Simulation summary

[HSE06] triclinic C6Ta3Ti2V [P-1]: average DOS within approximately ±0.4 eV of the Fermi level = 0.281 states/eV per atom
[PBEsol] tetragonal B2BaCo2 [I4/mmm], neutral missing B atom, 25-atom cell: average DOS within approximately ±0.4 eV of the Fermi level = 0.622 states/eV per atom
[PBEsol] tetragonal Al5Co [I4/mcm], substitutional Cu impurity at the Co site, 1 in 4: average DOS within approximately ±0.4 eV of the Fermi level = 0.325 states/eV per atom
[LDA] In4GaAs2N3 [C2/m]: average DOS within approximately ±0.4 eV of the Fermi level = 0.219 states/eV per atom
[OFR2] RuO2 [Pa-3], Lu substituting for Ru, 1 in 8: average DOS within approximately ±0.4 eV of the Fermi level = 0.588 states/eV per atom
[PBEsol] rhombohedral Mg4Pd3 [R-3], neutral Pd-on-Mg antisite defect (next to 7 Mg and 7 Pd), 28-atom cell: average DOS within approximately ±0.4 eV of the Fermi level = 0.397 states/eV per atom
[BEEF-vdW] tetragonal CuGeHfSi [P4/nmm], neutral missing Ge atom, 32-atom cell: average DOS within approximately ±0.4 eV of the Fermi level = 0.381 states/eV per atom
[r2SCAN] tetragonal LaPd12Y3 [P4/mmm], neutral missing Pd atom (site 3 of 5), 32-atom cell: average DOS within approximately ±0.4 eV of the Fermi level = 0.370 states/eV per atom
[HSE06] hexagonal CoSiTi [P-62m]: average DOS within approximately ±0.4 eV of the Fermi level = 0.330 states/eV per atom
[r2SCAN-L] CsCl-type CdYb, substitutional Sn impurity at the Cd site, 1 in 16: average DOS within approximately ±0.4 eV of the Fermi level = 0.568 states/eV per atom
[PBEsol] orthorhombic Au4BiIn [Cmcm], substitutional Pb impurity at the In site, 25% Pb (remark: doubtful): average DOS within approximately ±0.4 eV of the Fermi level = 0.324 states/eV per atom
[SG4] cubic AuPtTi6 [Pm-3], substitutional Zn impurity at the Au site, 1 in 4: average DOS within approximately ±0.4 eV of the Fermi level = 1.202 states/eV per atom
[PBEsol] orthorhombic CoNa2Se2 [Ibam] (remark: not the ground state): average DOS within approximately ±0.4 eV of the Fermi level = 0.689 states/eV per atom, spin polarization around the Fermi energy = -45.04 %, maximum local spin moment = 2.075 Bohr magnetons
[PBEsol] tetragonal Co2RhTi [P4/mmm], neutral missing Ti atom, 32-atom cell: average DOS within approximately ±0.4 eV of the Fermi level = 1.385 states/eV per atom, spin polarization around the Fermi energy = -14.94 %, total spin magnetic moment of the cell = 7.041 Bohr magnetons, maximum local spin moment = 0.639 Bohr magnetons
[vdW-DF-cx] monoclinic CaIrNi [C2/m], neutral missing Ir atom, 36-atom cell: average DOS within approximately ±0.4 eV of the Fermi level = 0.771 states/eV per atom
[PBEsol] Hf2Ta3NbC6 [P-1], neutral Ta-on-Hf antisite, 24-atom cell: average DOS within approximately ±0.4 eV of the Fermi level = 0.298 states/eV per atom
[PBEsol] hexagonal Ga3Mg3Pd2Rh [P-62m], neutral Rh-on-Mg antisite defect, 27-atom cell: average DOS within approximately ±0.4 eV of the Fermi level = 0.397 states/eV per atom
[r2SCAN] IrPdNi2Si2 [P4mm], neutral Pd-on-Ir antisite, 24-atom cell: average DOS within approximately ±0.4 eV of the Fermi level = 0.301 states/eV per atom
[HSE06] rhombohedral Ag2Al7Ca3 [R-3m]: average DOS within approximately ±0.4 eV of the Fermi level = 0.304 states/eV per atom
[r2SCAN] orthorhombic Ca2Ga4IrPd3 [C222], substitutional Sn impurity at the Ga site (site 1 of 3), 1 in 12: average DOS within approximately ±0.4 eV of the Fermi level = 0.410 states/eV per atom
[HSE06] rhombohedral P3SeTe4Y8 [R-3m], substitutional La impurity at the Y site (next to 3 P and 3 Te), 1 in 16: average DOS within approximately ±0.4 eV of the Fermi level = 0.313 states/eV per atom
[HISS] orthorhombic Ca5HSn3 [Fmmm], neutral missing H atom, 36-atom cell: average DOS within approximately ±0.4 eV of the Fermi level = 0.372 states/eV per atom
[HSE06] La2Ag2O5 [C2/m], Zn substituting for Ag, 1 in 8: average DOS within approximately ±0.4 eV of the Fermi level = 0.119 states/eV per atom
[LDA] Sc2CS [P63/mmc]: average DOS within approximately ±0.4 eV of the Fermi level = 0.102 states/eV per atom
[PBEsol] Ti2MoSb [P4/mmm], Zr substituting for Ti, 1 in 16: average DOS within approximately ±0.4 eV of the Fermi level = 0.714 states/eV per atom
[rVV10] Zr2Ni12Si7 [P-3]: average DOS within approximately ±0.4 eV of the Fermi level = 0.538 states/eV per atom
[r2SCAN] orthorhombic CoSi2TiZr [F222]: average DOS within approximately ±0.4 eV of the Fermi level = 0.596 states/eV per atom, spin polarization around the Fermi energy = 35.25 %, polycrystalline shear modulus in the Voigt-Reuss-Hill approximation = 61.97 GPa, Young's modulus (Voigt–Reuss–Hill average) = 163.5 GPa, maximum local spin moment = 1.264 Bohr magnetons, Poisson's ratio (Hill) = 0.319
[PBEsol] tetragonal Cu3FeS4 [I-42m]: average DOS within approximately ±0.4 eV of the Fermi level = 0.619 states/eV per atom, spin polarization around the Fermi energy = 16.48 %, maximum local spin moment = 2.349 Bohr magnetons
[PBEsol] monoclinic Hf5Te8 [C2/m], substitutional Br impurity at the Te site (site 1 of 3), 1 in 16: average DOS within approximately ±0.4 eV of the Fermi level = 0.487 states/eV per atom
[PBEsol] CuMn5S8 [I-4m2]: average DOS within approximately ±0.4 eV of the Fermi level = 0.669 states/eV per atom, spin polarization around the Fermi energy = -31.60 %, maximum local spin moment = 3.306 Bohr magnetons
[OFR2] orthorhombic Ag11NiSn4 [Pmm2], substitutional Au impurity at the Ag site (site 1 of 7), 1 in 22: average DOS within approximately ±0.4 eV of the Fermi level = 0.333 states/eV per atom
[BEEF-vdW] Fe6CoPd3Ni2 [P4mm], Li substituting for Pd (site 2 of 3), 16.7% Li: average DOS within approximately ±0.4 eV of the Fermi level = 0.850 states/eV per atom, spin polarization around the Fermi energy = -59.70 %, total spin magnetic moment of the cell = 39.75 Bohr magnetons, maximum local spin moment = 2.803 Bohr magnetons